Calculated properties

- IrMn<sub>2</sub>Hf<sub>3</sub>(101) slab (P4/mmm), 12.0 Å film: PBEsol surface energy 2.5 J/m²
- SnAuNi<sub>2</sub> (I4/mmm), arsenic at the tin position (As<sub>Sn</sub>), 1 in 8: PBEsol lattice constant a 5.839 Å, lattice constant c 6.647 Å, mean distance from the doped site to its 12 nearest neighbours 2.643 Å, change in volume per atom -0.596 %
- RuRh3Co2Al6 (P4/mmm), neutral Ru vacancy, 48-atom cell, from the pure elements: r2SCAN (remark: doubtful) formation energy 1.5 eV
- Cs2TaBr2I4 (C2/m): HSE06 calculated band gap 0.0 eV
- Ta<sub>3</sub>Sr<sub>2</sub>NaO<sub>9</sub> (P-3m1), neutral antisite sodium on the strontium sublattice (Na<sub>Sr</sub>), 30-atom cell: HSE06 density of states within about 0.4 eV of the Fermi level 0.155 states/eV per atom
- Zn<sub>2</sub>La<sub>4</sub>O(001) slab (I4/mmm), 7.3 Å film: LDA (remark: doubtful: it includes the strain energy of another functional's geometry) surface energy 0.7 J/m²
- Al<sub>4</sub>Cu<sub>2</sub>Ir (Cmmm), neutral vacant iridium site (Va<sub>Ir</sub>), 28-atom cell: PBEsol density of states within about 0.4 eV of the Fermi level 0.238 states/eV per atom
- Al<sub>3</sub>AgSc<sub>4</sub> (Pmmm), neutral antisite aluminum on the scandium sublattice (Al<sub>Sc</sub>) (next to 8 Al), 32-atom cell: HSEsol density of states within about 0.4 eV of the Fermi level 0.476 states/eV per atom
- RhWNb<sub>6</sub> (I4/mmm), neutral antisite rhodium on the niobium sublattice (Rh<sub>Nb</sub>) (8-fold site), 32-atom cell, from the pure elements: r2SCAN+SOC (remark: doubtful: it includes the strain energy of another functional's geometry) formation energy -0.6 eV
- beryllium diphosphide (P2<sub>1</sub>/c), neutral hydrogen interstitial defect (H<sub>i</sub>), 24-atom cell, Be-rich: MACE-MPA-0 (machine-learned potential) formation energy 0.9 eV
- D024 Pd<sub>3</sub>Zr(0001) slab (P6<sub>3</sub>/mmc), 11.5 Å film: r2SCAN calculated band gap 0.0 eV
- Ag<sub>3</sub>Pt<sub>5</sub> (Cm): r2SCAN lattice constant a 5.676 Å, lattice constant b 16.07 Å, lattice constant c 2.785 Å
- AlIn<sub>6</sub>Mg<sub>5</sub>(001) slab (Immm), 6.8 Å film: r2SCAN calculated band gap 0.0 eV
- Ti2IrSi2 (P4/mbm): PBEsol volume 14 Å³ per atom
- SnTiS<sub>4</sub> (P-3m1), neutral antisite titanium on the tin sublattice (Ti<sub>Sn</sub>), 36-atom cell: PBEsol+DMFT largest lasting moment of a d shell in the paramagnet 0.048 μB, largest instantaneous moment of a d shell 1.391 μB
- BiY<sub>3</sub>O<sub>4</sub>Se<sub>2</sub> (Amm2): HSE06 formation energy -2.7 eV per atom
- VYO<sub>3</sub>(001) slab (Pnma), 7.8 Å film: PBEsol magnetic moment 0.4 μB per atom
- ordered Rb<sub>0.5</sub>K<sub>0.5</sub>CdAs(11-20) slab (P-3m1), 6.8 Å film: HSE06 calculated smallest direct gap 0.978 eV
- NbTi(110) slab (Pm-3m), 13.7 Å film: HSE06 work function 4.6 eV
- RbFrO<sub>4</sub>(010) slab (C2/m), 4.3 Å film: MS0 work function 3.6 eV
- Cr<sub>6</sub>W<sub>7</sub>(10-11) slab (R-3m), 4.1 Å film: HSE06 calculated band gap 0.0 eV
- YPd4Sb2 (P42/mnm), (001) surface, 10.8 Å film: rMS-RPBEl (remark: doubtful: it includes the strain energy of another functional's geometry) surface energy 1.2 J/m²
- InSbO<sub>3</sub> (R3m), germanium at the antimony position (Ge<sub>Sb</sub>), 1 in 7: DD-r2SCANH calculated widest gap near the Fermi level 3.494 eV, calculated gap between filled and empty levels 3.494 eV, net spin moment of the cell 1 μB, largest spin moment on one atom 0.160 μB
- Mo<sub>5</sub>W<sub>4</sub>Nb (P4/mmm): r2SCAN+SOC density of states within about 0.4 eV of the Fermi level 0.480 states/eV per atom
- GaNi<sub>2</sub>Y (P6<sub>3</sub>/mmc): r2SCAN formation energy -0.6 eV per atom
- LaY2ScO6 (Cm): PBEsol calculated band gap 3.6 eV
- Ga<sub>4</sub>ZnPt<sub>3</sub>Y<sub>2</sub> (C222), copper at the platinum position (Cu<sub>Pt</sub>) (4-fold site), 1 in 9: HISS density of states within about 0.4 eV of the Fermi level 0.392 states/eV per atom
- Ag3In (Pmmn), (100) surface, 9.4 Å film: r2SCAN mean distance to the nearest neighbour 2.929 Å, distance between the film's outermost nuclei 7.572 Å, shortest distance between two atoms 2.909 Å
- Ba<sub>4</sub>GeP (P4/mmm), carbon at the phosphorus position (C<sub>P</sub>), 1 in 4: HSE06 substitution energy 5.3 eV
- 2H-gallium monophosphide, selenium at the gallium position (Se<sub>Ga</sub>), 4.17% Se: PBEsol net spin moment of the cell 1 μB, largest spin moment on one atom 0.172 μB
- NbSn<sub>3</sub>TiS<sub>10</sub> (P3m1), neutral vacant sulfur site (Va<sub>S</sub>) (site 7 of 10), 45-atom cell, from the pure elements: r2SCAN+D3(BJ) formation energy 2.0 eV
- KIrTeSe (C2/m): PBEsol energy of mixing from KIrTe2 and KIrSe2 in the R-3m structure 28.62 meV/atom